First-principles data

| formula | symmetry | theory | result | experiment |
|---|---|---|---|---|
| 6H-SrMnO₃ | - | r²SCAN+U | max. atomic-sphere spin moment ms 2.51 μB; mean spin-splitting energy over the uppermost 1 eV of the occupied bands 0.008 eV; average spin splitting in the lowest 1 eV of unoccupied states 0.005 eV; energy by which the best altermagnetic configuration is favored over the best non-altermagnetic one 3.5 meV per magnetic atom | SrMnO3 (cubic perovskite, Pm-3m): ordered moment 2.6 μB (for Mn) |
| tetragonal Cr1 Ge1 Mn2 N1 | No. 115 | r2SCAN meta-GGA | Mn–N nearest-neighbor distance 1.99 Å; Cr–N nearest-neighbor distance 2.02 Å; Mn–Ge nearest-neighbor distance 2.74 Å | - |
| Sr2Pt3CuZn4 | P-4m2 | r2SCAN meta-GGA | ε2^inter(3 eV) 9.6; ε2^inter(5 eV) 4.3 | - |
| tetragonal Ba1 Bi2 Zr2 | No. 139 | r²SCAN+rVV10 | elastic stiffness constant C11 80.1 GPa; elastic stiffness constant C12 46.4 GPa; elastic stiffness constant C13 32.6 GPa; elastic stiffness constant C33 71.4 GPa; elastic stiffness constant C44 31.8 GPa; elastic stiffness constant C66 25.1 GPa | - |
| monoclinic Ag3 O8 P2 | No. 14 | r2SCAN meta-GGA | splitting between the top valence band and the next same-spin band 0.00 eV | - |
| KCr(SeO4)2 | C2/m | HSE06 hybrid DFT | computed minimum direct band gap 4.64 eV | - |
| monoclinic Ag3 Cl2 F6 P1 | No. 12 | r2SCAN meta-GGA | energy spacing of the two uppermost valence bands 0.13 eV | - |
| orthorhombic F6 Mg1 Rb1 Sc1 | No. 74 | r²SCAN shifted to the HSE06 gap | refractive index n along [100] at λ = 589 nm 1.42; refractive index along the b axis at 589 nm 1.40; n (E ∥ c, λ = 589 nm) 1.41 | - |
| tetragonal Ca1 Cd1 F4 | No. 123 | r2SCAN meta-GGA | DOS effective mass md* of the conduction band 0.52 m_e; electron effective density of states (Nc) at 300 K 9.4e+18 per cm³; energy of the next conduction band above the lowest one 3.80 eV; hole effective mass 2.2 m_e; valence band DOS mass 2.7 m_e; Nv at 300 K 1.1e+20 per cm³ | - |
| monoclinic Cs1 Ge1 K1 S2 Se1 | No. 12 | r²SCAN+rVV10 | distance to the convex hull 0.0 meV/atom; cohesive energy (E_coh) 3.54 eV/atom; density 3.43 g/cm³ | - |
| Sr2Cu(OH)6 | P21/c | r2SCAN meta-GGA | DOS effective mass md* of the conduction band 21 m_e; electron effective density of states (Nc) at 300 K 2.3e+21 per cm³; energy offset of the next same-spin conduction band 2.00 eV; hole effective mass 18 m_e; valence band DOS mass 14 m_e; Nv at 300 K 1.3e+21 per cm³ | - |
| hexagonal Ca1 Te1 | No. 194 | r²SCAN+rVV10 | DOS effective mass md* of the conduction band 1.2 m_e; electron effective density of states (Nc) at 300 K 3.2e+19 per cm³; energy of the next conduction band above the lowest one 1.19 eV; hole effective mass 0.51 m_e; valence band DOS mass 0.80 m_e; Nv at 300 K 1.8e+19 per cm³ | - |
| tetragonal Ga1 Ru1 Y2 | No. 123 | r2SCAN meta-GGA | Y 4d contribution to N(EF) in states per eV per Y atom 0.45; Ru 4d contribution to N(EF) in states per eV per Ru atom 0.33; Ga 4s contribution to N(EF) in states per eV per Ga atom 0.020; Ga 4p contribution to N(EF) in states per eV per Ga atom 0.40 | - |
| tetragonal Ge2 Ir1 Pd1 Sr1 | No. 129 | r2SCAN meta-GGA | DOS at EF 0.54 per eV per atom | - |
| Mg4RhPtSi2 | P-6m2 | r2SCAN meta-GGA | DOS at EF 0.16 per eV per atom | - |
| tetragonal Au1 Ge5 La8 | No. 82 | r2SCAN meta-GGA | Bader volume averaged over La sites 25.0 Å^3; Bader volume averaged over Au sites 36.2 Å^3; Bader volume averaged over Ge sites 35.3 Å^3 | - |
| Ti2V2Ru | I4/mmm | r2SCAN meta-GGA | E_f -0.36 eV/atom | - |
| Sr4Zn2In | R-3m | r2SCAN meta-GGA | ε2^inter(3 eV) 4.4; ε2^inter(5 eV) 4.0 | - |
| trigonal C1 Hf4 In2 P1 | No. 164 | r2SCAN meta-GGA | computed VBM–CBM gap 0.00 eV | - |
| RbBeScTe3 | Cmcm | r²SCAN+rVV10 | E_f -1.13 eV/atom | - |
| monoclinic Eu1 H2 I2 O2 Sr1 | No. 8 | r2SCAN meta-GGA | electron effective mass 0.33 m_e | - |
| BaCuScTe2S | Cmcm | r²SCAN+rVV10 | magnitude of the Cu quadrupole coupling constant 8.37 MHz; highest NQR transition frequency for Cu 4.25 MHz; electric field gradient Vzz at Sc 0.60 ×10²¹ V/m²; EFG asymmetry (Sc) 0.70; magnitude of the Sc quadrupole coupling constant 3.22 MHz; highest NQR transition frequency for Sc 0.653 MHz | - |
| tetragonal Al2 Fe1 Ni1 | No. 123 | r2SCAN meta-GGA | Bader volume averaged over Fe sites 18.2 Å^3; Bader volume averaged over Ni sites 17.3 Å^3; Bader volume averaged over Al sites 6.0 Å^3 | - |
| monoclinic Mg1 Zn2 Zr6 | No. 12 | r2SCAN meta-GGA | Zr 4d contribution to N(EF) in states per eV per Zr atom 1.03; Zn 3d contribution to N(EF) in states per eV per Zn atom 0.014 | - |